Calculated properties

## AuSc4Se3 in P2/c
r2SCAN results
theoretical band gap including spin-orbit coupling: 0.00 eV

## Ba2MgAu7 in P-4m2
r2SCAN results
theoretical band gap including spin-orbit coupling: 0.00 eV

## Ag2SeTe2 in P-1
HSE06 results
theoretical band gap including spin-orbit coupling: 0.00 eV

## CdSnSr in P6_3mc
r2SCAN results
theoretical band gap including spin-orbit coupling: 0.00 eV

## NbGeSb in P4/nmm
r2SCAN results
theoretical band gap including spin-orbit coupling: 0.00 eV

## InLi4S8Sc3 in R-3m
HSE06 results
theoretical band gap including spin-orbit coupling: 2.28 eV

## La4Pt2Au in I41/amd
r2SCAN results
theoretical band gap including spin-orbit coupling: 0.00 eV

## HfSc5 in C2/m
r2SCAN results
theoretical band gap including spin-orbit coupling: 0.00 eV

## AuBi4Rh in C2/c
r2SCAN+rVV10 results
theoretical band gap including spin-orbit coupling: 0.00 eV

## Bi2FSr3 in Pnma
r2SCAN+rVV10 results
theoretical band gap including spin-orbit coupling: 0.00 eV

## CrHfW in Imma
r2SCAN results
theoretical band gap including spin-orbit coupling: 0.00 eV

## Al5Pt3Y in Pnma
r2SCAN results
theoretical band gap including spin-orbit coupling: 0.00 eV

## Hf2ZrPd4P4 in Pm
r2SCAN results
theoretical band gap including spin-orbit coupling: 0.00 eV

## As2La6Se3Te in C2/m
HSE06 results
theoretical band gap including spin-orbit coupling: 0.00 eV

## IrLuSi in Pnma
r2SCAN results
theoretical band gap including spin-orbit coupling: 0.00 eV

## HfPd9V2 in I4/mmm
r2SCAN results
theoretical band gap including spin-orbit coupling: 0.00 eV

## PtTe6Ti2 in P-31m
HSE06 results
theoretical band gap including spin-orbit coupling: 0.00 eV

## Ba3O12Sn4Sr in Pmmm
HSE06 results
theoretical band gap including spin-orbit coupling: 2.65 eV

## Au4CaMg2Zn in R-3m
r2SCAN results
theoretical band gap including spin-orbit coupling: 0.00 eV

## LaPdRhSb2 in P4/nmm
r2SCAN results
theoretical band gap including spin-orbit coupling: 0.00 eV

## GaKSnTe3 in Cmcm
r2SCAN+rVV10 results
theoretical band gap including spin-orbit coupling: 0.00 eV

## Gd3Au4Al2 in C2/m
r2SCAN results
theoretical band gap including spin-orbit coupling: 0.00 eV

## Cu2IrY2 in C2/m
r2SCAN results
theoretical band gap including spin-orbit coupling: 0.00 eV

## In2Pd5Sb in I4/mmm
r2SCAN results
theoretical band gap including spin-orbit coupling: 0.00 eV